| formula | symmetry | method | elastic constant C44 [GPa] | Poisson's ratio (Voigt–Reuss–Hill average) | polycrystalline longitudinal sound velocity [km/s] | polycrystalline shear wave velocity [km/s] | Debye characteristic temperature from elastic data [K] |
|---|---|---|---|---|---|---|---|
| PtTlPO₆ | #149 | MACE-MPA-0 (machine-learned potential) | 31.59 | 0.301 | 4.637 | 2.476 | 362.6 |